First-principles data

Within rev-vdW-DF2, an ordered monolayer of the sulfonic acid C4H10O3S (R-SO3H → RSO3* + ½ H2, R = butyl) on pristine Pt(111) (4.28 molecules/nm², 2 per cell) (remark: this kind of calculation missed its lab check; such changes were mostly too negative; includes a rearrangement of the surface) is found to have a change in work function on coating of -1.38 eV. AlI3 adsorbed on the mixed aluminum/iridium-terminated (110) face of IrAl already covered with 4.9 iodine atoms per square nanometer (slab cell with a surface area of 1.02 nm²) was studied in rev-vdW-DF2 (remark: this method missed its lab check on clean surfaces), where its adsorption energy (negative if bound) equals -0.95 eV. Within r²SCAN+rVV10, the Te_Se + V_Se pair on opposite faces of a free-standing 2H-WSe2 monolayer is found to have a most stable charge with Fermi level in mid gap of 0.00 e. Antimony impurity atoms dissolved in HfN in Fm-3m (Δμi ≤ 0 and vacancy E_f ≥ 0 as the only bounds on the rich limits, no limits from other compounds) was studied in PBEsol on r²SCAN geometries (remark: the same calculation in r2SCAN missed its lab check), where its equilibrium activation energy of diffusion by Hf vacancies, from its most stable site (Hf-rich) equals 6.48 eV, its equilibrium activation energy of diffusion by N vacancies, from its most stable site (Hf-rich) equals 2.96 eV, its equilibrium activation energy of diffusion by Hf vacancies, from its most stable site (N-rich) equals 4.55 eV and its equilibrium activation energy of diffusion by N vacancies, from its most stable site (N-rich) equals 8.62 eV. Au on Ta's site in amorphous Ta4N (mean over sites) was studied in RPBE on r²SCAN geometries (remark: not checked against measurements; a learned potential made the glass; sites were chosen for an easy hop of the host's atom), where its barrier to hop into a neighbouring Ta vacancy equals 0.83 eV. an ordinary bond between two As atoms in the near-interface region of Al2O3 on (001)-oriented, As-terminated In0.5Ga0.5As (1.2 Å into the In0.5Ga0.5As from interface 2, the lower As-terminated (001) face of In0.5Ga0.5As against Al2O3, total charge 0, reaction: among the atoms of As-As + HF, a step that breaks As-H, As-As and Al-F and forms As-As, As-H, Al-O, Al-F, O-Al and Al-F) was studied in DFT-r2SCAN (remark: one path at one site in one model; a more direct path may be much lower; not checked against measurements), where its energy of the transition state relative to the neutral site alone and HF in the gas equals 0.25 eV. Ta at the coincidence interface of Rh(111) with Ti-terminated TiN(111) (one solute atom per 1.00 nm², matched at 16:13 surface cells, rotated by 13.9°, TiN strained by -0.4% and -0.4%) was studied in DFT-r2SCAN (remark: not checked against measurements; an idealized interface, with no sites tried inside the TiN; the conductor would break within itself first), where its free-surface segregation energy from a substitutional site in bulk Rh (negative if bound) (solute on the TiN fracture surface) equals 4.34 eV. A vacancy–hydrogen defect pair (V(Si)–H(i)) in 3C-SiC in F-43m (3C polytype, charge -1, C3v symmetry, local vibrational mode: the highest of 2, mainly a stretch of C-H) was studied in PBEsol at r²SCAN's lattice, where its harmonic wavenumber equals 2883 cm-1. A substitutional gold impurity at the zirconium site (Au(Zr)) in zircon (ZrSiO4) was studied in DFT-r2SCAN, where its distance from the Au atom to its nearest neighbour, O (charge +3) equals 1.98 Å, its displacement of the Au atom from the lattice site (charge +3) equals 0.43 Å, its distance from the Au atom to its nearest neighbour, O (charge +1) equals 2.02 Å, its displacement of the Au atom from the lattice site (charge +1) equals 0.41 Å, its distance from the Au atom to its nearest neighbour, O (charge 0) equals 2.02 Å and its displacement of the Au atom from the lattice site (charge 0) equals 0.34 Å. Within DFT-PBEsol, the densely packed B-step with triangular microfacets on the Ti termination of the (111) surface of TiN in Fm-3m (step one layer high on the unreconstructed (331) vicinal surface (terrace width 6.0 Å), edge termination lowest in PBEsol energy at midway μ, least-coordinated atom Ti, 3-fold, N-rich by 0.67 atoms per period relative to bulk and terrace stoichiometry, 4-fold-coordinated Ti (neighbours within 2.53 Å)) is found to have an outward displacement from the bulk site (normal to the vicinal surface) of -0.06 Å, a mean change in its bond lengths from the bulk of -2.1 % and a centre of its occupied d states (relative to the Fermi level) of -2.94 eV. an extra Nb atom in amorphous Ru72B28 (relaxed from the largest voids, mean over sites) was studied in DFT-r2SCAN (remark: not checked against measurements; a learned potential made the glass), where its solution energy (against bulk Nb) equals -0.39 eV. Within r²SCAN + T-matrix and Boltzmann transport, interstitial Li in C in Fd-3m (neutral, 1 unpaired electron, 1e20 defects/cm³) (remark: this method missed its lab check; leaves out scattering by the defect's spin or reorientation) is found to have a lattice thermal conductivity at 300 K (free paths limited by boundaries to 20 nm) of 64.5 W/(m K), a lattice thermal conductivity at 300 K (free paths limited by boundaries to 100 nm) of 186 W/(m K) and a lattice thermal conductivity at 300 K (free paths limited by boundaries to 1000 nm) of 460 W/(m K). H interstitial in amorphous In-W-O (In:W = 5:1) (charge state q = +1, hydroxyl with r(O–In) = 2.20, 2.21, 2.34 Å and r(H···O) = 1.63 Å to the next O) was studied in DFT-r2SCAN (remark: a learned potential made the glass; this method's wavenumbers just missed their lab check), where its harmonic O-H stretch wavenumber equals 2907 cm-1, its O-H bond length equals 1.004 Å and its Bader charge of H equals 0.59 e. Within HSE06 on r²SCAN geometries, an O atom (bonded to 2 In and 2 Zn at 2.02 to 2.13 Å) in amorphous In-Zn oxide (In:Zn = 2:1) (defect-free, quenched sample 6) (remark: such values missed their lab check; a learned potential made the glass) is found to have a quadrupole coupling C_Q of ¹⁷O of -3.13 MHz. Within PBEsol ΔSCF on r²SCAN+rVV10 geometries, a Cl atom (bonded to 3 Ta of the surface; one of 5 alike) of reacted Si2Cl6 (split into ClSi (on Ta), 5 × Cl (on Ta) and Si (on Ta)) on bare Ta(110) (coverage 0.81 per nm²) (remark: its lab check passed, but had no case like this; other products may be lower) is found to have a core-level Cl 2p3/2 binding energy (from the Fermi level, calibrated to one measured line) of 199.57 eV. Within HSE06 on r²SCAN geometries, an H atom (neighbours In at 1.81 Å (which has 4 O), In at 1.92 Å (5 O); nearest O at 2.75 and 2.85 Å) at an O vacancy holding one H (charge 0; as H on metal; the missing O was bonded to 3 In; nearest metals In at 2.1 Å, In at 2.2 Å, In at 2.8 Å, In at 3.5 Å and Zn at 3.6 Å) in amorphous In-Zn oxide (In:Zn = 1:5) (remark: a learned potential made the glass; it may ionize in a larger cell; this form is never the stable one in HSE06) is found to have a net s spin on the atom (in its PAW sphere) of 0.009 electrons. Within optB86b-vdW on r²SCAN geometries, a substitutional vanadium impurity at the titanium site in TiAl3 in I4/mmm (remark: not checked against measurements) is found to have a solution energy (against bulk V and bulk Ti) of 0.53 eV. Within RPBE//rev-vdW-DF2, decomposition of SiH3CH3* to CH3* + SiH3* on C54-structured TiSi2(111) with Si termination and a precoverage of 5.9 I/nm² (slab cell with a surface area of 1.36 nm²) (remark: the layer has a lower arrangement that the search missed; DFT didn't follow the whole path; it binds differently on the clean surface) is found to have an energy of the transition state less that on the clean surface, both relative to the gas of 1.60 eV. SiH2(NEt2)2 adsorbed on bare bixbyite In2O3(111) (associative (non-dissociative) adsorption at 0.56 nm⁻²) was studied in rev-vdW-DF2//r²SCAN+rVV10 (remark: not checked against measurements; at best metastable, as a reacted form is lower in r2SCAN+rVV10), where its adsorption energy (negative if bound) equals -1.59 eV. Within RPBE on r²SCAN geometries, the recoil ejection of SO2 from the surface of one-layer MoS2 bearing 5.7 added O atoms per nm² (kick along the outward surface normal applied to SO2 as a unit, 2 S-O and 1 S-Mo surface bonds, S 1.18 Å beneath the topmost atom, 1.40 nm² supercell, T = 0 K) (remark: not checked against measurements) is found to have a frozen-atom removal energy (to take neutral SO2 far away with every atom frozen) of 4.23 eV. An In atom (bonded to 6 O at 2.09 to 2.59 Å) in amorphous indium zinc oxide with an atomic In:Zn ratio of 1:1 (quenched structure 5, no defects) was studied in DFT-r2SCAN (remark: such values missed their lab check, which had only other elements; a learned potential made the glass), where its quadrupole coupling C_Q of ¹¹⁵In equals -238 MHz and its field-gradient asymmetry η equals 0.36. Within TASK on r²SCAN geometries, 3C-SiC:Pb (F-43m, [Pb] = 3.0×10²¹ cm⁻³, 6.25% of Si sites) (periodic dopants in the neutral charge state, lattice vectors of the r2SCAN-relaxed undoped host, spin-orbit effects omitted) (remark: not checked against measurements) is found to have a number of free carriers per dopant in the host's bands of 0.00. Within ωB97M-V//ωB97X-D3(BJ), the gas-phase dissociation GaMe2(hmds)⁺ → GaMe2 + hmds⁺ (rearranged) (hmds: bis(trimethylsilyl)amido) (remark: not checked against measurements) is found to have a dissociation energy at 0 K of 2.05 eV. An ordered monolayer of the amine C6H7N (R-NH2 → RNH2*, R = phenyl) on bare Au(111) (3.92 molecules per nm², 2 per cell) was studied in BEEF-vdW on rev-vdW-DF2 geometries (remark: not checked against measurements; without the herringbone reconstruction; not every molecule is bonded to the surface), where its reaction energy per molecule (from the uncoated surface and the gas, negative if favourable) equals -0.55 eV. Within binary-encounter-Bethe (BEB) theory on G0W0 levels//ωB97X-D3(BJ), gaseous SiH(OMe)2 (name: hydridodimethoxosilicon) (remark: not checked against measurements) is found to have an electron-impact ionization rate coefficient (Maxwellian electrons, kT = 2 eV) of 3.8e-16 m³/s, an electron-impact ionization rate coefficient (Maxwellian electrons, kT = 3 eV) of 2.7e-15 m³/s, an electron-impact ionization rate coefficient (Maxwellian electrons, kT = 5 eV) of 1.6e-14 m³/s and an electron-impact ionization rate coefficient (Maxwellian electrons, kT = 10 eV) of 8.6e-14 m³/s. the binding of Cl⁻ to [RhCl3(H2O)3] in water to give [RhCl4(H2O)2]⁻ and H2O was studied in ωB97M-V/SMD//B3LYP-D4 with 12 explicit outer waters plus a DLPNO-CCSD(T) correction found without them (remark: the same calculation in ωB97M-V/SMD missed its lab check; the method's mean absolute error on like measurements is 2.3 log units), where its log10 of the binding constant at 25 °C equals -0.5. the intermediate in the aqueous cleavage of the Ti-O bond of Ti(OH)3-OTi(OH)3 (a cluster model of TiO2) by HF (4 further explicit waters, etchant at 1 mol/L, a path on which the metal first binds the new group; at this point: with the bond whole and a new group other than water on the metal) was studied in ωB97M-V/SMD//B3LYP-D4, where its Ti-O Wiberg bond order (bond to the leaving group) equals 1.24, its intrinsic atomic orbital charge on the central Ti equals 1.49 e, its intrinsic atomic orbital charge on the leaving O equals -0.71 e and its Ti-F Wiberg bond order (new bond) equals 0.63. Within r²SCAN+rVV10, a shorted Hf0.5Zr0.5O2-based FeCAP (Pca21 phase, (111) orientation) with Rh(111) electrodes (6 cation planes thick, ordered alloy, fcc Rh strained to fit the film, abrupt single-domain model, polarization counted from cubic fluorite, polarized from bottom to top, with one O vacancy just under cation plane 3 from the bottom (by its place in the cubic fluorite), on a site that is threefold in the bulk, one per 45 Å², neutral cell) (remark: not checked against measurements; the defect may be spread over several sites) is found to have a number of electrons that the defect gives the bottom electrode's own atoms (Bader) of 0.80 and a number of electrons that the defect gives the top electrode's own atoms (Bader) of 0.06. Within DFT-r2SCAN, chromium diffusing interstitially in Nb in Im-3m (remark: this method missed its lab check) is found to have an energy of the highest saddle above the substitutional guest of 2.80 eV. Ru impurity at the coincidence interface of (111)-oriented Ir and (0001)-oriented Ti (1.02 nm² of interface per solute atom, supercell with 16:13 surface cells, rotation angle 13.9°, in-plane strains in Ti of 2.7% and 2.7%) was studied in DFT-PBEsol (remark: the same calculation in r2SCAN missed its lab check; an idealized interface, with no sites tried inside the Ti; the interface's composition is only metastable; a lower structure may exist; the conductor would break within itself first), where its Rice-Wang change in the work of separation per solute atom (negative if embrittling) (solute on the Ti fracture surface) equals -0.11 eV. polar orthorhombic (Pca21) Hf0.5Zr0.5O2 with Y on 6.25% of the cation sites and Ta on 6.25% of the cation sites ((001) layer under equibiaxial strain of +2%, one Hf14Zr14Y2Ta2O64 special quasi-random cell, domain-wall-free switching through Pbcm with oxygen displaced across the cation layers) was studied in r²SCAN+rVV10 (remark: this method missed its lab check; real films switch at far lower fields), where its intrinsic coercive field from the path's steepest slope (forward) equals 15.2 MV/cm and its intrinsic coercive field from the path's steepest slope (backward) equals 15.2 MV/cm. Within optB88-vdW//rev-vdW-DF2, the RuF5 + AlH(CH3)2 reaction RuF5(g) + 4 AlH(CH3)2(g) → RuAl(s) + 2 Al(CH3)2F(g) + AlF3(g) + 4 CH4(g) (remark: this method missed its lab check, putting depositions too far uphill) is found to have an electronic reaction energy of -16.49 eV, a reaction free energy with each gas at 1 bar (200 °C) of -16.51 eV, a reaction free energy with each gas at 1 bar (300 °C) of -16.60 eV and a reaction free energy with each gas at 1 bar (400 °C) of -16.68 eV.